DFT results

[GGA-PBEsol] MoPt3 (Pmmm): density of states within about 0.2 eV of the Fermi energy = 0.718 states/eV per atom, average band velocity magnitude at E_F = 5.324 10⁵ m/s
[SG4] Hf4RuZn3 (P4/mmm): density of states within about 0.2 eV of the Fermi energy = 0.385 states/eV per atom
[HISS] Mg4GaSn5 (P4/mmm): density of states within about 0.2 eV of the Fermi energy = 0.367 states/eV per atom
[GGA-PBEsol] SrAgIn (P-62m): density of states within about 0.2 eV of the Fermi energy = 0.614 states/eV per atom, Voigt–Reuss–Hill shear modulus = 23.11 GPa, Hill-averaged Young's modulus = 59.26 GPa, c11 = 70.43 GPa, c12 = 28.22 GPa, c13 = 35.03 GPa